Calculated properties

willemite-II Si$_3$N$_4$ (#220), biaxial ε$_∥$ = -1.5%, (001) plane
functional: DFT-PBEsol
density: 3.512 g/cm³
mean distance to the nearest neighbour: 1.738 Å
shortest distance from Si to its first shell of neighbours: 1.738 Å
longest distance from Si to its first shell of neighbours: 1.742 Å
strain normal to the (001) plane: 1.670 %
measured: unstrained Si3N4 (hexagonal): density 3.2 g/cm³ (293 K)

trigonal In$_2$BSb$_3$ (#164)
functional: MACE-MPA-0 (machine-learned potential)
formation energy: 0.36 eV/atom

HfW2CN2 (P3m1), at 9 GPa
functional: DFT-r2SCAN
volume: 10.5 Å³/atom

HfMo2 (Fd-3m)
functional: DFT-PBEsol
remark: without LO-TO splitting
highest zone-center phonon frequency: 343 cm-1